crystal, case, theory, remark, free energy difference at 25 °C between the two points that fix the ωB97M-V barrier (upper minus lower) [kJ mol⁻¹]
the aqueous cleavage of the Si-H bond of Si(SiH3)2F-H (a cluster model of silicon) by NH2O⁻, "3 further explicit waters, etchant at 1 mol/L, associative path", B3LYP-D4/C-PCM, this method missed its lab check, 85.7
"H₃PO₄-assisted SiF₃-NHSi(OH)₃ + H2O reaction (aqueous Si–N cleavage, silicon nitride cluster model)", "associative pathway, 3 additional explicit waters, etchant concentration 1 mol/L", B3LYP-D4/C-PCM, this method missed its lab check; ωB97M-V's Si-N barriers are far below those from measured etch rates, 57.6
wet-etch step in which aqueous OH⁻ cleaves Si(OH)₃-F at the Si-F bond, "associative pathway, 4 additional explicit waters, etchant concentration 1 mol/L", B3LYP-D4/C-PCM, this method missed its lab check, 59.6
HF-induced splitting of Ga(OH)₂(H₂O)-AsH₂ (GaAs model cluster) at its Ga–As bond under aqueous conditions, "6 additional explicit waters, etchant concentration 1 mol/L, via initial coordination of the entering group to the metal", B3LYP-D4/C-PCM, "this method missed its lab check; the metal has fewer neighbors than in many solids, so may react far more easily than its film; the metal may hold too few waters; ωB97M-V's barriers on metals are below measured ones", 70.3
NH₃-assisted hydrolysis of the Si–O bond in Si(CH₃)(OH)₂-OSi(OH)₃ (a low-k organosilicate cluster model) in aqueous solution, "associative pathway, 3 additional explicit waters, etchant concentration 1 mol/L", B3LYP-D4/C-PCM, this method missed its lab check, 65.8
"aqueous-phase rupture of the Hf–N linkage in HfF₃-NH₂, a molecular model of surface-oxidised hafnium nitride, by HF together with H₃O⁺", "pathway with the new ligand coordinating to the metal first, 3 additional explicit waters, preformed etchant complex at 1 mol/L", B3LYP-D4/C-PCM, "this method missed its lab check; the metal has fewer neighbors than in many solids, so may react far more easily than its film; the metal may hold too few waters; ωB97M-V's barriers on metals are below measured ones", 62.2
rupture of the B-O bond in the BSG cluster model B(OH)F-OSi(OH)₃ by HF with H₃PO₄ (aq), "associative reaction path, 1 M etchant as a preformed complex, 3 added explicit waters", B3LYP-D4/C-PCM, "this method missed its lab check; rough, as its top isn't a saddle", 46.9
wet chemical oxidation of the Ge-Si bond in SiGe (cluster model GeH₃-SiH₃) by ClO⁻ in water, "single-step oxidation in 1 M etchant, 3 extra water molecules treated explicitly", B3LYP-D4/C-PCM, "this method missed its lab check; only the oxidant's O transfer was searched, and its Cl transfer may be much faster; ωB97M-V's barriers for Ge and SiGe are far above those from measured etch rates", 58.2
the aqueous cleavage of the B-O bond of [B(OH)F2-OSiH3]⁻ (a cluster model of borosilicate glass) by HF with H3O⁺, "3 further explicit waters, etchant at 1 mol/L, its parts already together, dissociative path", B3LYP-D4/C-PCM, this method missed its lab check, 53.8
H₃PO₄-induced splitting of HfF₃-OHf(OH)₃ (HfO₂ model cluster) at its Hf–O bond under aqueous conditions, "3 additional explicit waters, etchant concentration 1 mol/L, via initial coordination of the entering group to the metal", B3LYP-D4/C-PCM, "this method missed its lab check; the metal has fewer neighbors than in many solids, so may react far more easily than its film; the metal may hold too few waters; ωB97M-V's barriers on metals are below measured ones; forms with a further bridge, which can be much lower, were left out", 44.4
H₃PO₄-induced splitting of AlCl₂(H₂O)-AsH₂ (AlAs model cluster) at its Al–As bond under aqueous conditions, "3 additional explicit waters, etchant concentration 1 mol/L, via initial coordination of the entering group to the metal", B3LYP-D4/C-PCM, "this method missed its lab check; the metal has fewer neighbors than in many solids, so may react far more easily than its film; the metal may hold too few waters; ωB97M-V's barriers on metals are below measured ones", 46.3
wet-etch step in which aqueous OH⁻ breaks the Ti-O bond of the TiO₂ cluster model TiF₃-OTi(OH)₃, "hydrolysis reaction, 3 additional explicit waters, etchant concentration 1 mol/L", B3LYP-D4/C-PCM, "this method missed its lab check; rough, as its top isn't a saddle; the metal has fewer neighbors than in many solids, so may react far more easily than its film; the metal may hold too few waters; ωB97M-V's barriers on metals are below measured ones; forms with a further bridge, which can be much lower, were left out", 35.2
NH₃-assisted hydrolysis of the Si–Ge bond in the SiGe cluster model SiH(OH)₂-GeH₃ in aqueous solution, "associative pathway, 3 additional explicit waters, etchant concentration 1 mol/L", B3LYP-D4/C-PCM, this method missed its lab check; ωB97M-V's barriers for Ge and SiGe are far above those from measured etch rates, 56.5
aqueous cleavage of the Si-As bond of SiH2(OH)-AsH2 (a cluster model of arsenic-doped silicon) by HF2⁻ with NH4⁺, "associative reaction path, 1 M etchant as a preformed complex, 3 added explicit waters", B3LYP-D4/C-PCM, this method missed its lab check, 55.9
the aqueous cleavage of the Al-As bond of AlCl2(H2O)-AsH2 (a cluster model of AlAs) by OH⁻, "3 further explicit waters, etchant at 1 mol/L, hydrolysis", B3LYP-D4/C-PCM, "this method missed its lab check; the metal has fewer neighbors than in many solids, so may react far more easily than its film; the metal may hold too few waters; ωB97M-V's barriers on metals are below measured ones", 52.7
Si-Si bond cleavage in Si(SiH₃)F₂-SiH₃ (a cluster model of silicon) by OH⁻ in aqueous solution, "associative pathway, 6 additional explicit waters, etchant concentration 1 mol/L", B3LYP-D4/C-PCM, this method missed its lab check; the vibrations don't confirm a saddle, 51.1